Computed values

- Cl diffusion along the coincidence interface of Mo(110) with Ru(0001), 15:16 lattice match, 24.7° rotation, strains of 3% and 0.9% in Ru: DFT-PBEsol (remark: the same calculation in r2SCAN missed its lab check; an idealized interface) solute segregation energy from the preferred site in bulk molybdenum (negative for binding) -1.18 eV
- B diffusion along the Σ9 (221)[1-10] STGB in bcc Mo: RPBE (remark: the same calculation in r2SCAN missed its lab check) solute segregation energy from the preferred site in bulk molybdenum (negative for binding) -2.60 eV
- Si transport along the coincidence interface of Mo(110) with β-Si3N4(0001), surface cell ratio 15:2, misorientation 19.5°, ε1 = 3.6% and ε2 = 1.5% in Si3N4: RPBE (remark: the same calculation in r2SCAN missed its lab check; an idealized interface) solute segregation energy from the preferred site in bulk molybdenum (negative for binding) -0.70 eV
- H diffusion along the coincidence interface of Mo(110) with TiN(001), matched at 12:10 surface cells, rotated by 26.2°, TiN strained by -1.9% and -4.1%: DFT-PBEsol (remark: the same calculation in r2SCAN missed its lab check; an idealized interface) solute segregation energy from the preferred site in bulk molybdenum (negative for binding) -1.02 eV
- C diffusion along the coincidence interface of Mo(110) with bcc Ta(110), 9:8 lattice match, 19.5° rotation, strains of 1.1% and 1.1% in Ta: RPBE (remark: the same calculation in r2SCAN missed its lab check; an idealized interface; metastable, as the host can rebuild around the defect; the defect probably lies lower away from the interface; an atom of the conductor has entered the other material) solute segregation energy from the preferred site in bulk molybdenum (negative for binding) -1.15 eV